hexagonal SiC (silicon carbide) in P6_3mc, 4H polytype, in uniaxial strain normal to (11-20), lateral lattice held by DFT-r2SCAN -> distance between the Si-C neighbours that the load stretches most (at 0% tensile strain) 1.885 Å, distance between the Si-C neighbours that the load stretches most (at 1.2% tensile strain) 1.897 Å, distance between the Si-C neighbours that the load stretches most (at 3% tensile strain) 1.915 Å, distance between the Si-C neighbours that the load stretches most (at 6% tensile strain) 1.949 Å, distance between the Si-C neighbours that the load stretches most (at 9% tensile strain) 1.984 Å, distance between the Si-C neighbours that the load stretches most (at 12% tensile strain) 2.022 Å